{"formula": "Mo₅Al₂C₂N", "sg": "R3̄m", "xc": "DFT-r2SCAN", "lattice constant a [Å]": 2.994, "lattice constant c [Å]": 48.94, "density [g/cm³]": 7.495, "mean distance to the nearest neighbour [Å]": 2.248, "shortest distance from Mo to its first shell of neighbours [Å]": 2.083, "longest distance from Mo to its first shell of neighbours [Å]": 2.178}
{"formula": "ordered In₀.₂₅Ga₀.₇₅P₀.₂₅Sb₀.₇₅", "sg": "P3m1", "xc": "DFT-r2SCAN", "lattice constant a [Å]": 4.281, "lattice constant c [Å]": 14.20, "density [g/cm³]": 5.306, "mean distance to the nearest neighbour [Å]": 2.577}
{"formula": "Zn4Cu3", "sg": "I4/mmm", "case": "-3% uniaxial strain along [110]", "xc": "DFT-r2SCAN", "lattice constant a [Å]": 2.906, "lattice constant c [Å]": 20.98, "density [g/cm³]": 8.480, "mean distance to the nearest neighbour [Å]": 2.497, "shortest distance from Cu to its first shell of neighbours [Å]": 2.476, "longest distance from Cu to its first shell of neighbours [Å]": 3.074}
{"formula": "Cs₂LuInI₆", "sg": "P4/mmm", "xc": "DFT-r2SCAN", "lattice constant a [Å]": 6.234, "lattice constant c [Å]": 12.69, "density [g/cm³]": 4.435, "mean distance to the nearest neighbour [Å]": 3.232}
{"formula": "LaYCu₂Si₂", "sg": "P3̄m1", "xc": "DFT-PBEsol", "lattice constant a [Å]": 4.143, "lattice constant c [Å]": 7.777, "density [g/cm³]": 5.904, "mean distance to the nearest neighbour [Å]": 2.618}
{"formula": "Sn3PbO8", "sg": "Pm", "case": "-2% biaxial strain in the (001) plane", "xc": "DFT-r2SCAN", "lattice constant a [Å]": 5.334, "lattice constant b [Å]": 3.308, "lattice constant c [Å]": 8.314, "density [g/cm³]": 7.828, "mean distance to the nearest neighbour [Å]": 2.100, "shortest distance from Sn to its first shell of neighbours [Å]": 2.057}
{"formula": "W₅Mo", "sg": "C2/m", "case": "(100) biaxial strain, ε = +3.6%", "xc": "DFT-r2SCAN", "lattice constant a [Å]": 9.848, "lattice constant b [Å]": 3.286, "lattice constant c [Å]": 6.572, "density [g/cm³]": 16.82, "mean distance to the nearest neighbour [Å]": 2.791, "shortest distance from Mo to its first shell of neighbours [Å]": 2.790}
{"formula": "In₃Al₂GaN₅As", "sg": "Cm", "xc": "DFT-r2SCAN", "lattice constant a [Å]": 13.06, "lattice constant b [Å]": 3.404, "lattice constant c [Å]": 8.321, "density [g/cm³]": 5.756, "mean distance to the nearest neighbour [Å]": 2.039, "β of the conventional cell [°]": 107.0}
{"formula": "Zn₄In₂AsPN₈", "sg": "Pm", "xc": "DFT-HSE06", "lattice constant a [Å]": 5.278, "lattice constant b [Å]": 6.471, "lattice constant c [Å]": 5.599, "density [g/cm³]": 6.158, "mean distance to the nearest neighbour [Å]": 1.851, "β of the conventional cell [°]": 90.13}
{"formula": "ordered Zr₀.₅Ti₀.₅N", "sg": "C2/m", "case": "-4.5% [100] uniaxial strain", "xc": "DFT-r2SCAN", "lattice constant a [Å]": 9.917, "lattice constant b [Å]": 3.175, "lattice constant c [Å]": 5.509, "density [g/cm³]": 6.493, "mean distance to the nearest neighbour [Å]": 2.153, "shortest distance from Ti to its first shell of neighbours [Å]": 2.122}
{"formula": "PbCd₂STe₂", "sg": "Imm2", "xc": "DFT-r2SCAN", "lattice constant a [Å]": 4.489, "lattice constant b [Å]": 4.778, "lattice constant c [Å]": 19.75, "density [g/cm³]": 5.638, "mean distance to the nearest neighbour [Å]": 2.759}
{"formula": "cubic TiS2", "sg": "Fd-3m", "xc": "DFT-r2SCAN", "lattice constant a [Å]": 9.809, "density [g/cm³]": 3.152, "mean distance to the nearest neighbour [Å]": 2.428, "shortest distance from S to its first shell of neighbours [Å]": 2.428, "longest distance from S to its first shell of neighbours [Å]": 2.428, "expt.": "TiS2 (P-3m1): density = 3.22 g/cm³ (293 K)"}
{"formula": "BaPbSn2O6", "sg": "Amm2", "case": "+1% biaxial strain in the (001) plane", "xc": "DFT-r2SCAN", "lattice constant a [Å]": 4.169, "lattice constant b [Å]": 8.338, "lattice constant c [Å]": 8.144, "density [g/cm³]": 7.952, "mean distance to the nearest neighbour [Å]": 2.181, "shortest distance from Ba to its first shell of neighbours [Å]": 2.814}
{"formula": "trigonal potassium germanium fluoride", "case": "(0001) biaxial strain, ε = +1.2%", "xc": "DFT-PBEsol", "lattice constant a [Å]": 5.696, "lattice constant c [Å]": 4.613, "density [g/cm³]": 3.393, "mean distance to the nearest neighbour [Å]": 2.053, "shortest distance from F to its first shell of neighbours [Å]": 1.822, "longest distance from F to its first shell of neighbours [Å]": 1.822, "expt.": "unstrained K2GeF6 (P-3m1): a = 5.62, c = 4.65 Å (X-ray diffraction), density = 3.32 g/cm³"}
{"formula": "Sr₂SnS₃", "sg": "C2/c", "xc": "DFT-HSE06", "lattice constant a [Å]": 13.39, "lattice constant b [Å]": 6.022, "lattice constant c [Å]": 8.455, "density [g/cm³]": 4.005, "mean distance to the nearest neighbour [Å]": 2.862, "β of the conventional cell [°]": 108.4}
{"formula": "MgZrNi₄", "sg": "F4̄3m", "xc": "DFT-r2SCAN", "lattice constant a [Å]": 6.803, "density [g/cm³]": 7.390, "mean distance to the nearest neighbour [Å]": 2.533}